Calculated properties

Within r²SCAN, Fe2Pd3Pt (Cmmm, orthorhombic) is found to have a dNN(Pd–Pd) of 2.67 Å, a minimum iron–palladium bond distance d_min of 2.70 Å and a minimum iron–platinum bond distance d_min of 2.71 Å.
Within r²SCAN, Zr4Rh7Si6 (Im-3m, cubic) is found to have a bulk modulus of 198 GPa.
BaPt5Ge2 (Immm, orthorhombic) was studied in r²SCAN, where its bulk modulus equals 144 GPa.
LaYNi2B2N2 (P4mm) was studied in r²SCAN, where its bare intraband plasma frequency ħω_p equals 4.46 eV, its minimum Drude plasma frequency over polarization directions equals 4.41 eV, its energy of the lowest plasmon mode equals 14.76 eV, its total solar absorptance of an opaque surface equals 50 %, its luminous transmittance T_lum for a 10 nm thin film equals 47 % and its width of the hyperbolic region equals 0.00 eV.